Simulation summary

A silicon–vacancy defect pair (Si_N–V_N) in beta-silicon nitride [No. 176] (charge state +2, C1 symmetry) was studied in PBEsol at r2SCAN's lattice, where its Si–N bond length at the defect equals 1.929 Å.